{"compound": "3C-silicon carbide", "system": "Si_i, 3C polytype, charge +1, spin 1/2, about Cs symmetry, nucleus: C with 4 Si at 1.85 to 1.90 Å, 4.25 Å from the atom with the most spin, mean of 2 alike", "method": "HSE06 hybrid DFT", "remark": "this charge is never the stable one; the state is in doubt", "principal ¹³C hyperfine value (smallest in size) [MHz]": 30.6, "principal ¹³C hyperfine value (middle in size) [MHz]": 30.7, "principal ¹³C hyperfine value (largest in size) [MHz]": 36.5, "core-polarization part of the isotropic ¹³C hyperfine coupling [MHz]": -1.30}